[BEEF-vdW] Cd3Zn3S4Se2 in Cm: formation energy = -0.73 eV/atom
[PET-OMat-S (machine-learned potential)] Sc2Mn2FeCo3C2 in Fmmm: formation energy = -0.25 eV/atom
[mBEEF] NiCu3 in P4/mmm (remark: doubtful: it includes the strain energy of another functional's geometry): formation energy = 0.03 eV/atom
[PET-OMat-S (machine-learned potential)] RhNi4Cu4 in I4/mmm: formation energy = 0.05 eV/atom
[hybrid DFT (HSE06)] ordered Ga0.5Al0.5As in P-3m1 (remark: doubtful: it includes the strain energy of another functional's geometry): formation energy = -0.15 eV/atom
[DFT-LDA] CaIr2Sn2 in P4/nmm (remark: doubtful: it includes the strain energy of another functional's geometry): formation energy = -0.47 eV/atom
[DFT-LDA] LaNb2Al4 in I4/mmm (remark: doubtful: it includes the strain energy of another functional's geometry): formation energy = -0.34 eV/atom
[PBEsol+D3(BJ)] CaBi2O4 in C2/m (remark: doubtful: it includes the strain energy of another functional's geometry): formation energy = -1.86 eV/atom
[hybrid DFT (HSE06)] YMo2W2Cu3O12 in C2/m: formation energy = -1.71 eV/atom
[DFT (PBEsol)] K2TlFeO4 in I-4 (remark: not the ground state): formation energy = -1.24 eV/atom
[SevenNet-0 (machine-learned potential)] Ba2Pd6AlSb in R-3m: formation energy = -0.67 eV/atom
[BEEF-vdW] LaZnRhGe2 in I-4m2 (remark: doubtful: it includes the strain energy of another functional's geometry): formation energy = -0.64 eV/atom
[DFT (r2SCAN)] ordered BaIn2.5Al0.5Ga in P-4m2: formation energy = -0.46 eV/atom
[DFT (r2SCAN)] Sr3Pd4Bi2Sb2 in P-3m1: formation energy = -0.77 eV/atom
[WC] CaCuAl in Pnma (remark: doubtful: it includes the strain energy of another functional's geometry): formation energy = -0.28 eV/atom
[DFT (r2SCAN)] Tl2ReCl2Br4 in C2/m (remark: not the ground state): formation energy = -0.95 eV/atom
[MS1] ordered InTe0.25Se0.375S0.375 in Cm, free-standing 2D crystal, 1L nanosheet (remark: doubtful: it includes the strain energy of another functional's geometry): formation energy = -0.47 eV/atom
[DFT (r2SCAN)] Cs4CrSe2S2 in C2: formation energy = -1.21 eV/atom
[PET-MAD-S 1.6+D3(BJ) (machine-learned potential)] ordered Cd0.5Zn0.5Te0.25S0.75 in Cm: formation energy = -0.78 eV/atom
[N12] Fe3Ni5 in R3m (remark: doubtful: it includes the strain energy of another functional's geometry): formation energy = 0.03 eV/atom
[PET-MAD-S 1.6 (machine-learned potential)] ordered Au4AgIn0.5Ga0.5 in C2/m: formation energy = -0.06 eV/atom
[HSE06+D3(BJ)] GeP (germanium phosphide) in R-3m (remark: doubtful: it includes the strain energy of another functional's geometry): formation energy = 0.02 eV/atom; vs lab value: GeP (C2/m): formation enthalpy -21 kJ/mol, or -0.109 eV/atom (298.15 K)
[N12] PdPtNi2Ge2 in P21/m (remark: doubtful: it includes the strain energy of another functional's geometry): formation energy = -0.59 eV/atom
[MACE-MPA-0+D3(BJ) (machine-learned potential)] YBiO4 in C2/c: formation energy = -2.27 eV/atom
[DFT (PBEsol)] BaAu2GeTe4 in I222 (remark: doubtful: it relaxed to a cell whose proportions differ from the given one's by over 8%): formation energy = -0.47 eV/atom
[r²SCAN+rVV10] TaSSe in R3m, free-standing 2D crystal, 1L nanosheet (remark: doubtful: it includes the strain energy of another functional's geometry): formation energy = -1.01 eV/atom
[PET-OMat-S (machine-learned potential)] ordered Ge0.5Sn0.5Se0.125S0.125Te0.75 in I4mm: formation energy = -0.20 eV/atom
[PET-OMat-S (machine-learned potential)] ordered Y2CoNi3Si0.5Ge3.5 in I-42m: formation energy = -0.68 eV/atom
[DFT (PBEsol)] Al4Se3S2 in C2/m: formation energy = -0.76 eV/atom
[PET-OMat-S (machine-learned potential)] PdNi4 in I4/mmm: formation energy = 0.03 eV/atom
[DFT-LDA] ordered InSb2O4Br0.5Cl0.5 in I4/mmm (remark: doubtful: it includes the strain energy of another functional's geometry): formation energy = -1.61 eV/atom
[hybrid DFT (HSE06)] La3BiIn4O12 in Pm: formation energy = -2.33 eV/atom